Simulation summary

At the PBEsol on HSE06 geometries level, a Si vacancy with added H (charge -1; 3.0 Å into the Si from the interface; nearest its centre are H at 0.6 Å, Si at 1.7 Å and Si at 2.1 Å) in a stack of model 3 of the SiO₂/Si(001) interface (remark: atoms' shifts narrowly missed their lab check; one small model of the interface; atoms move off their sites) shows an initial-state Si 2p binding-energy shift caused by the defect (one atom 3.6 Å from the defect's centre, the lower in value of 2 sorts there) of -0.26 eV, an initial-state Si 2p binding-energy shift caused by the defect (one atom 3.6 Å from the defect's centre, the higher in value of 2 sorts there) of -0.20 eV, an initial-state Si 2p binding-energy shift caused by the defect (one atom 3.7 Å from the defect's centre) of -0.41 eV, an initial-state Si 2p binding-energy shift caused by the defect (one atom 3.8 Å from the defect's centre, the lower in value of 2 sorts there) of -0.20 eV, an initial-state Si 2p binding-energy shift caused by the defect (one atom 3.8 Å from the defect's centre, the higher in value of 2 sorts there) of -0.03 eV and an initial-state Si 2p binding-energy shift caused by the defect (one atom 3.9 Å from the defect's centre, the lower in value of 2 sorts there) of -0.36 eV.